{"compound": "ordered Ba2NI0.5Br0.5", "space_group": "R-3m", "method": "r²SCAN+rVV10", "pressure coefficient of the mean refractive index [10⁻³ per GPa]": 14.36, "largest stress-optical coefficient [per TPa]": 50.98, "max. AOFM for longitudinal acoustic waves [10⁻¹⁵ s³/kg]": 18.4, "maximum n⁷p²/(ρv) for Brillouin scattering [10⁻⁹ m² s/kg]": 685.8}
{"compound": "CaAl2B6", "space_group": "Pbam", "method": "r²SCAN", "calculated band gap [eV]": 0.0}
{"compound": "TiCo3", "space_group": "I4/mmm", "method": "r²SCAN", "magnetic moment [μ_B/atom]": 0.9}
{"compound": "Th3SnC", "space_group": "Cmcm", "method": "r²SCAN", "magnetic moment [μ_B/atom]": 0.0}
{"compound": "KRhGeO4", "space_group": "Pnma", "method": "r²SCAN", "magnetic moment [μ_B/atom]": 0.0}
{"compound": "Na3MgP", "space_group": "P4/nmm", "method": "r²SCAN+rVV10", "ρ_calc [g cm⁻³]": 1.51, "decomposition energy ΔEd (compound minus competing phases) [meV per atom]": 46, "cohesive energy [eV per atom]": 2.16, "DOS at the Fermi level [per eV per atom]": 0.21}
{"compound": "YOsBeH6", "space_group": "F-43m", "method": "PBEsol", "min ω_opt(Γ) [cm-1]": 161, "highest Γ-point phonon frequency without LO–TO splitting [cm-1]": 1858, "ν(H) for oscillation in unison with its own images [cm-1]": 1084}
{"compound": "Nb2SnC MAX phase", "space_group": "P63/mmc", "method": "r²SCAN", "formation energy per atom [eV per atom]": -0.5}
{"compound": "KTaP2O6(P2O7)", "space_group": "P212121", "method": "r²SCAN", "ρ_calc [g cm⁻³]": 3.41, "decomposition energy ΔEd (compound minus competing phases) [meV per atom]": -31, "cohesive energy [eV per atom]": 5.62}
{"compound": "ordered LiSn0.5Ge0.5", "space_group": "I4/mmm", "method": "r²SCAN", "lowest principal resistivity ρ_min at 300 K (phonon scattering only) [μΩ·cm]": 7.93, "electrical resistivity anisotropy ratio (max/min)": 2.10, "phonon-limited resistivity at 77 K from the Ziman formula (r2SCAN) [μΩ·cm]": 1.72, "phonon-limited (1/ρ)(dρ/dT) at T = 300 K from r2SCAN [% per K]": 0.357, "Drude momentum relaxation time at T = 300 K calculated with r²SCAN [fs]": 6.5, "r2SCAN plasma frequency [eV]": 8.83}
{"compound": "Pt6In2B", "space_group": "Fm-3m", "system": "wavelength: 633, thickness: 10", "method": "PBEsol", "CIELAB chroma": 6, "solar absorptance αs (flat surface) [%]": 41, "visible light transmittance of a film 10 nm thick [%]": 20, "width of the photon-energy range with indefinite permittivity [eV]": 0.00, "reflectance contrast between polarisations at 633 nm [points]": 0}
{"compound": "Hg2P3Cl", "space_group": "C2/c", "method": "r²SCAN+rVV10", "magnetic moment [μ_B/atom]": 0.0}
{"compound": "ScRh2Sn", "space_group": "Fm-3m", "method": "r²SCAN", "magnetic moment [μ_B/atom]": 0.2}
{"compound": "BaCu2S2", "space_group": "I4/mmm", "method": "PBE", "calculated minimum direct band gap [eV]": 0.59, "experiment": "BaCu2S2 (α, Pnma): band gap = 2.3 eV"}
{"compound": "LiSbPoO6", "space_group": "P312", "method": "r²SCAN", "ε(0)": 15}
{"compound": "ordered PdTe0.5Se0.5", "space_group": "R3m", "method": "optB86b-vdW", "magnetic moment [μ_B/atom]": 0.0}
{"compound": "MnGeTe2", "space_group": "I4_1/amd", "method": "r²SCAN+rVV10", "ρ_calc [g cm⁻³]": 6.30, "decomposition energy ΔEd (compound minus competing phases) [meV per atom]": 50, "cohesive energy [eV per atom]": 3.40}
{"compound": "half-Heusler HfCoSb", "space_group": "F-43m", "method": "r²SCAN", "formation energy per atom [eV per atom]": -0.7}
{"compound": "Ra2ScSbO6", "space_group": "Fm-3m", "method": "r²SCAN", "clamped-ion dielectric permittivity ε(∞)": 4.31, "min ω_opt(Γ) [cm-1]": 103, "wavenumber of the highest vibrational mode at the Brillouin zone center with TO–LO splitting [cm-1]": 701, "average polar-mode frequency ⟨ω⟩ [cm-1]": 215}
{"compound": "Mg6HgCd2", "space_group": "P-62m", "method": "r²SCAN", "V/N [Å^3/atom]": 21}
{"compound": "BaHSBr", "space_group": "P6_3mc", "method": "r²SCAN+rVV10", "ρ_calc [g cm⁻³]": 3.59, "cohesive energy [eV per atom]": 3.90}
{"compound": "NaCa4TlN2", "space_group": "P-6m2", "method": "r²SCAN+rVV10", "V/N [Å^3/atom]": 25}
{"compound": "TlSnBrF2", "space_group": "Ima2", "method": "an optimally tuned hybrid (PBE-based)", "tuned SR EXX fraction [%]": 36.4, "second central moment of the Wannier function used in the tuning procedure [Å²]": 2.23}
{"compound": "KNbB2O6", "space_group": "Cc", "method": "r²SCAN", "clamped-ion dielectric permittivity ε(∞)": 3.24}